Calculated properties

Mo (space group Im-3m), I trapped at a vacancy, I next to 14 Mo by RPBE on rescaled r2SCAN geometries (remark: not checked against measurements; the small cell strains the interstitial, raising its energy) -> Eb of interstitial I to the vacancy (no ZPE, Eb > 0 for attraction) 9.76 eV, trapping energy of interstitial iodine at the vacancy (positive if trapping is favourable, including r2SCAN zero-point energy) 9.77 eV
tetragonal Ti2N (dititanium nitride) (space group P4_2/mnm, No. 136), I trapped at a vacancy of N, I next to 8 Ti and 3 N, host Ti displaced off the lattice sites by DFT-r2SCAN (remark: not checked against measurements; the lowest interstitial has a host atom off its site, which may take a high barrier to reach; in the undisturbed crystal it would dissolve less, bind to vacancies more strongly and perhaps move faster; the small cell strains the interstitial, raising its energy) -> Eb of interstitial I to the vacancy (no ZPE, Eb > 0 for attraction) 1.20 eV, E_bind(I_i–vacancy) incl. ZPE (attraction positive) 1.20 eV